VRh3 in Pm-3m, Sb substituting for Rh, 1 in 24 by WC => DOS within ~0.4 eV of E$_{F}$ 0.842 states/eV per atom
Si$_{3}$CGe$_{2}$ in #156 by GFN1-xTB (tight binding) => DOS within ~0.4 eV of E$_{F}$ 0.105 states/eV per atom
NiCu in #194, neutral vacant Ni site (VNi), periodic cell with 36 atoms by PBEsol (remark: doubtful) => DOS within ~0.4 eV of E$_{F}$ 1.144 states/eV per atom, total spin magnetic moment of the cell 3.456 Bohr magnetons
Mg5Si3 in I4/mcm, Pb substituting for Si (5-fold site), 16.7% Pb by optB88-vdW => DOS within ~0.4 eV of E$_{F}$ 0.384 states/eV per atom